Crystal	Space group	Case	experiment	Theory	Result
CaYPS	#59	-	-	DFT-r2SCAN	mass per unit volume 3.44 g/cc; decomposition energy (negative if stable) 54 meV/atom; crystal binding energy relative to isolated atoms 5.25 eV atom⁻¹
GaWN3	#9	-	-	DFT-r2SCAN	mass per unit volume 5.91 g/cc; crystal binding energy relative to isolated atoms 5.34 eV atom⁻¹
CaMo2SiO4(PO4)2	#15	-	-	rev-vdW-DF2	mass per unit volume 3.48 g/cc; decomposition energy (negative if stable) 128 meV/atom; total DOS at the Fermi energy 0.30 per eV per atom
Ga2GeO5	#58	-	density = 4.98 g/cm³	DFT-r2SCAN	mass per unit volume 4.94 g/cc; decomposition energy (negative if stable) 14 meV/atom; crystal binding energy relative to isolated atoms 4.94 eV atom⁻¹
Hf4C3N	#166	-	-	DFT-r2SCAN	mass per unit volume 12.89 g/cc; decomposition energy (negative if stable) 8 meV/atom; crystal binding energy relative to isolated atoms 7.98 eV atom⁻¹; total DOS at the Fermi energy 0.14 per eV per atom
orthorhombic BiSbSe3	#62	-	-	optB86b-vdW	mass per unit volume 6.80 g/cc; decomposition energy (negative if stable) 7 meV/atom
KBaGaTeO6	F-43m	-	-	DFT-r2SCAN	mass per unit volume 6.27 g/cc; decomposition energy (negative if stable) 78 meV/atom; crystal binding energy relative to isolated atoms 4.42 eV atom⁻¹
ScIr3Sn2	#187	-	-	DFT-r2SCAN	mass per unit volume 12.00 g/cc; crystal binding energy relative to isolated atoms 5.71 eV atom⁻¹; total DOS at the Fermi energy 0.791 per eV per atom
SiC	#164	-	SiC (phase not stated): density = 3.21 g/cm³ (pore-free), cohesive energy = 1180 kJ/mol, or 6.115 eV per atom	r2SCAN+rVV10	mass per unit volume 3.20 g/cc; decomposition energy (negative if stable) 67 meV/atom; crystal binding energy relative to isolated atoms 6.52 eV atom⁻¹
SrLa3MgCoO8	#38	-	-	r2SCAN+U	mass per unit volume 6.29 g/cc
YAlGeTe	#164	-	-	r2SCAN+rVV10	mass per unit volume 4.96 g/cc; decomposition energy (negative if stable) 70 meV/atom; crystal binding energy relative to isolated atoms 4.50 eV atom⁻¹; total DOS at the Fermi energy 0.18 per eV per atom
YPbGe	#63	-	-	DFT-r2SCAN	mass per unit volume 8.08 g/cc; crystal binding energy relative to isolated atoms 4.19 eV atom⁻¹; total DOS at the Fermi energy 0.386 per eV per atom
Ta16S31	#160	-	-	DFT-r2SCAN	mass per unit volume 6.49 g/cc; decomposition energy (negative if stable) 33 meV/atom; crystal binding energy relative to isolated atoms 5.84 eV atom⁻¹; total DOS at the Fermi energy 0.27 per eV per atom
K5LaBi4Te10	I41/a	-	-	r2SCAN+rVV10	mass per unit volume 5.57 g/cc; decomposition energy (negative if stable) 20 meV/atom; crystal binding energy relative to isolated atoms 3.12 eV atom⁻¹
ordered AcGa0.5Al0.5O3	#11	-	-	DFT-r2SCAN	mass per unit volume 7.72 g/cc; decomposition energy (negative if stable) 149 meV/atom; crystal binding energy relative to isolated atoms 6.19 eV atom⁻¹
Ba2Y2Sc6In4O3	#139	-	-	DFT-r2SCAN	mass per unit volume 5.26 g/cc; decomposition energy (negative if stable) 56 meV/atom; crystal binding energy relative to isolated atoms 4.66 eV atom⁻¹; total DOS at the Fermi energy 0.28 per eV per atom
KCuSe	P63/mmc	-	-	DFT-r2SCAN	mass per unit volume 4.18 g/cc; decomposition energy (negative if stable) 13 meV/atom; crystal binding energy relative to isolated atoms 3.23 eV atom⁻¹
C-type Sc2O3	-	spin-unpolarized	Sc2O3 (Ia-3): cohesive energy = 7.07 eV per atom (heats of formation); Sc2O3 (cubic, Ia-3): density = 3.864 g/cm³ (298 K)	DFT-r2SCAN	mass per unit volume 3.85 g/cc; crystal binding energy relative to isolated atoms 7.17 eV atom⁻¹
Nb5Tl2Te2	#123	-	-	r2SCAN+rVV10	mass per unit volume 9.19 g/cc; crystal binding energy relative to isolated atoms 5.03 eV atom⁻¹; total DOS at the Fermi energy 0.889 per eV per atom
Ta11Se2S3	#12	-	-	r2SCAN+rVV10	mass per unit volume 13.24 g/cc; decomposition energy (negative if stable) 78 meV/atom; crystal binding energy relative to isolated atoms 7.19 eV atom⁻¹; total DOS at the Fermi energy 0.44 per eV per atom
Ta12MoO33	#5	-	-	DFT-r2SCAN	mass per unit volume 7.31 g/cc; decomposition energy (negative if stable) -13 meV/atom; crystal binding energy relative to isolated atoms 7.25 eV atom⁻¹
ordered Li6Mg0.25Zn1.75P	#156	-	-	DFT-r2SCAN	mass per unit volume 2.49 g/cc; decomposition energy (negative if stable) 37 meV/atom; crystal binding energy relative to isolated atoms 2.16 eV atom⁻¹; total DOS at the Fermi energy 0.15 per eV per atom
Hg2Sc6N3S2	#164	-	-	DFT-r2SCAN	mass per unit volume 6.32 g/cc; decomposition energy (negative if stable) 43 meV/atom; crystal binding energy relative to isolated atoms 5.19 eV atom⁻¹; total DOS at the Fermi energy 0.43 per eV per atom
PbBe4HfO7	F-43m	-	-	DFT-r2SCAN	mass per unit volume 7.22 g/cc; crystal binding energy relative to isolated atoms 6.27 eV atom⁻¹
Li4RhH5	#87	-	Li4RhH5 (orthorhombic, Cmcm): density = 2.895 g/cm³ (single crystal, X-ray density from unit cell, single-crystal X-ray diffraction)	DFT-r2SCAN	mass per unit volume 2.84 g/cc; decomposition energy (negative if stable) 23 meV/atom; crystal binding energy relative to isolated atoms 2.80 eV atom⁻¹; total DOS at the Fermi energy 0.14 per eV per atom
Ca3(AsO4)2	R-3m	-	Ca3(AsO4)2 (R3c): density = 3.62 g/cm³ (293 K)	DFT-r2SCAN	mass per unit volume 4.05 g/cc; decomposition energy (negative if stable) 24 meV/atom; crystal binding energy relative to isolated atoms 5.14 eV atom⁻¹
CsHf6Si10Te2	P-4m2	-	-	r2SCAN+rVV10	mass per unit volume 7.96 g/cc; decomposition energy (negative if stable) 29 meV/atom; crystal binding energy relative to isolated atoms 5.65 eV atom⁻¹; total DOS at the Fermi energy 0.20 per eV per atom
KBaZrNbO6	F-43m	-	-	DFT-r2SCAN	mass per unit volume 5.47 g/cc; decomposition energy (negative if stable) -10 meV/atom; crystal binding energy relative to isolated atoms 6.40 eV atom⁻¹
anorpiment (As2S3)	P-1	-	As2S3 (orpiment, P21/c): density = 3.49 g/cm³ (specific gravity); As2S3 (phase not stated): cohesive energy = 3.32 eV per atom (heats of formation)	r2SCAN+rVV10	mass per unit volume 3.31 g/cc; decomposition energy (negative if stable) 6 meV/atom; crystal binding energy relative to isolated atoms 3.24 eV atom⁻¹
ZnNiWO6	#102	-	-	r2SCAN+U	mass per unit volume 7.36 g/cc; decomposition energy (negative if stable) 167 meV/atom
Y5RhSn4	Cmcm	-	-	DFT-r2SCAN	mass per unit volume 6.39 g/cc; decomposition energy (negative if stable) 74 meV/atom; crystal binding energy relative to isolated atoms 4.74 eV atom⁻¹; total DOS at the Fermi energy 0.64 per eV per atom
Lu4Al2C5	#10	-	-	DFT-r2SCAN	mass per unit volume 8.60 g/cc; decomposition energy (negative if stable) 21 meV/atom; crystal binding energy relative to isolated atoms 6.19 eV atom⁻¹; total DOS at the Fermi energy 0.12 per eV per atom